{"formula": "Ag4Cl5Cu", "sg": "R3m", "xc": "r2SCAN", "volume [Å³/atom]": 24}
{"formula": "SnHfSe4", "sg": "P-42c", "xc": "r2SCAN", "energy of formation [eV/atom]": -0.8}
{"formula": "Co4MoNb5", "sg": "P4/mmm", "case": "-0.5% biaxial strain in the (001) plane", "xc": "LDA", "density of states within about 0.2 eV of the Fermi level [states/eV per atom]": 1.143}
{"formula": "Ti2NbCo8Al", "sg": "Fmmm", "xc": "r2SCAN", "density of states within about 0.4 eV of the Fermi level [states/eV per atom]": 0.872}